Calculated properties

Q: What does r2SCAN+rVV10 give for C5H7NO5S [P21/c]?
A: The energy separation ΔE to the next valence band is 0.00 eV.

Q: What does r2SCAN+rVV10 give for C7H10AgN3O3 [P-1, No. 2]?
A: The energy separation ΔE to the next valence band is 0.42 eV.